* scandium rhodium silicide (Sc₂Rh₁₂Si₇) (P3̄): DFT-r2SCAN average partial charge on scandium by Bader partitioning 1.71 e, average partial charge on rhodium by Bader partitioning -0.80 e, average partial charge on silicon by Bader partitioning 0.88 e
* cerium silver copper chloride (CeAg₂CuCl₈) (P1̄): r2SCAN+U+rVV10 average partial charge on silver by Bader partitioning 0.70 e, average partial charge on cerium by Bader partitioning 2.19 e, average partial charge on copper by Bader partitioning 0.98 e, average partial charge on chlorine by Bader partitioning -0.57 e